Calculated properties

Crystal, Space group, Case, Functional, Remark, Bulk elastic modulus [GPa]
TiMoRu2, P4/mmm, -, DFT-PBEsol, -, 268
CsNa2As, Fm-3m, -, DFT-PBEsol, -, 21
C₇H₈N₄Te, #4, -, r²SCAN+D3(BJ), -, 6
CuAuPtSc, #47, in the ScPtNiCu lattice, DFT-PBEsol, -, 289
HfV2N, P4/nmm, -, DFT-PBEsol, doubtful: the cell is unstable against strain in DFT, 228
Sn₂Zr₂S₇Se, #8, -, MACE-MPA-0 (machine-learned potential), -, 36
InCoSr, #62, -, DFT-PBEsol, -, 58
Ga₆InAs₃Sb₄, #160, -, PET-OMat-S (machine-learned potential), -, 47